Simulation summary

Compound & Symmetry & System & Functional & Remark & Result \\
\hline
V_O+NH near the interface of amorphous Al2O3 on amorphous InGaZnO4 & - & d_int = 0.2 Å (in a-InGaZnO4, from interface #1) & HISS & one site in one model; a metastable level in HSE06; the passivant doesn't stay bonded at the defect; the defect moves or rebonds away from this site; includes a wider rearrangement of the stack; an unsure charge correction; the same calculation in HSE06 missed its lab check & E(+4/+3) − E_V, with E_V of amorphous InGaZnO4 1.81 eV \\
cubic ZnO (100) slab model (rock salt, Fm-3m, 8 cation layers, no substrate) & - & (2×2) cell, 2 H2O(ads)/36 Å² on each side & r2SCAN+rVV10 & not checked against measurements & average Bader charge per cation in cation layer 1 from each surface, both sides averaged 1.30 e; average Bader charge per cation in cation layer 2 from each surface, both sides averaged 1.31 e; average Bader charge per cation in cation layer 3 from each surface, both sides averaged 1.32 e; average Bader charge per cation in cation layer 4 from each surface, both sides averaged 1.32 e \\
HfO2 & Pca21 & In on Hf's site, net spin 1 μB at charge 0 and 0 μB at charge -1 & DD-r2SCAN & the same atoms are lower as another defect; such values missed their lab check & ħΩ (charge 0, 0/-1 configuration coordinate) 25 meV; structural relaxation energy of the q = -1 state from the atomic positions of the q = 0 state 1.32 eV; Huang–Rhys factor for lattice relaxation after the charge-state change 0 → -1, evaluated in charge state -1 40; ħΩ (charge -1, 0/-1 configuration coordinate) 28 meV; luminescence band width at 0 K for capture of an electron by the defect with charge 0 0.53 eV \\
β-Si3N4(0001) with 6.0 NH2 and 6.0 NH per nm² & - & Cl atom (in Cl5H5HfN3Si2; bonded to Si; Cl-Si 2.04 Å; one of 4 alike) of the adsorbed product of the step Hf-N-H* + Si2Cl6 → Hf-N-Si(SiCl3)Cl2* + HCl (earlier: HfCl4 binds at N-H and loses Cl as HCl, then NH3 replaces the grafted group's Cl with NH2, releasing HCl (three times); SiCl3 = trichlorosilyl), coverage 0.67 per nm² & r2SCAN ΔSCF on r2SCAN+rVV10 geometries & not checked against measurements; the product may have lower forms & Cl 2p3/2 binding energy shift relative to Cl bonded to Si in gas-phase Si2Cl6 -3.09 eV; initial-state contribution to the Cl 2p3/2 core-level shift relative to Cl bonded to Si in gas-phase Si2Cl6 -2.25 eV; Cl 2p3/2 BE shift due to final-state effects, referenced to Cl bound to Si in Si2Cl6 vapor -0.84 eV \\